Computed values

Formula; System; Theory; Remark; Removal energy at the easiest site found, with any ligands taken from the surface [eV]
Si(110) with one H on every top Si atom after H→Cl exchange of 4.8 per nm²; removal of one surface atom as SiCl4(g), 1.25 nm² supercell; r²SCAN+rVV10; "not checked against measurements; an upper bound"; 5.63